DFT results

| crystal | symmetry | method | remark | bulk modulus [GPa] | experiment |
|---|---|---|---|---|---|
| RbScSe2 | R-3m | PBEsol | - | 43 | - |
| Al3As4In | I4/mmm | PBEsol | - | 84 | - |
| HfS2 | Fd-3m | r²SCAN | - | 49 | HfS2 (P-3m1): bulk modulus = 31.9 GPa |
| BaFe2Sb2 | I4/mmm | PET-OMat-S (machine-learned potential) | not the ground state | 57 | - |
| CaSiZn | I4_1md | SevenNet-l3i5 (machine-learned potential) | - | 60 | - |
| NNbTi | P4/nmm | PBEsol | - | 214 | - |
| ZrPb2S5Se | P3m1 | HSE06+D3(BJ) | - | 42 | - |
| Ba2Cd2Cu4HgZn | C222 | PET-MAD-S 1.6 (machine-learned potential) | - | 53 | - |
| AsGa4PSb2 | P-4m2 | LDA | - | 65 | - |
| Sn3PtS6Se2 | P3m1 | PET-OMat-S+D3(BJ) (machine-learned potential) | - | 40 | - |
| CaCu2GeS4 | I222 | PBEsol | - | 67 | - |
| GaZr3 | Pm-3n | r²SCAN | - | 105 | - |
| Cd3MgSeTe3 | Cm | PBEsol | - | 42 | - |
| MgBi2O6 | P-31m | PBEsol | - | 104 | - |
| Ga2MgTe4 | R-3m | rVV10 | - | 29 | - |
| Au4BiIn2Sb2Sn3 | I-42m | PBEsol | - | 77 | - |